DFT results

optB88-vdW on rev-vdW-DF2 geometries predicts that an ordered monolayer of the phosphonic acid C11H25O4P (R-PO(OH)2 → RPO3H* + ½ H2, R = 11-hydroxyundecyl) on (110) face of bare molybdenum (coverage 4.09 molecules nm⁻², 2 per surface cell) (remark: not checked against measurements) has a grafting energy per molecule from the vapour onto the ungrafted surface (favourable when negative) of -4.17 eV.